[DFT-PBE] YMn2O4 (C2/c) (remark: not the ground state): total magnetic moment per atom = 1.3 Bohr magnetons per atom
[DFT-PBE] Sn6NiPt4Mg4 (R3m): total magnetic moment per atom = 0.0 Bohr magnetons per atom
[DFT-PBE] CuNiCo2 (I4/mmm): total magnetic moment per atom = 1.0 Bohr magnetons per atom
[r²SCAN+rVV10] HCrO2 (Pmn21) (remark: not the ground state): total magnetic moment per atom = 0.8 Bohr magnetons per atom
[DFT-r2SCAN] Pt2CoFe (I-4m2), in the unit cell of FeCoNi2: total magnetic moment per atom = 1.3 Bohr magnetons per atom
[DFT-PBEsol] SnPt2Fe2Sb (R3m): total magnetic moment per atom = 1.1 Bohr magnetons per atom
[DFT-PBEsol] Na2MnCoAs2 (P-4m2), -0.8% biaxial strain in the (110) plane (remark: doubtful): total magnetic moment per atom = 0.2 Bohr magnetons per atom
[DFT (LDA)] CoO2 (cobalt(IV) oxide), sheet, +0.8% in-plane uniaxial strain perpendicular to the shortest lattice vector (remark: doubtful: the smearing may have much effect on the result): total magnetic moment per atom = 0.3 Bohr magnetons per atom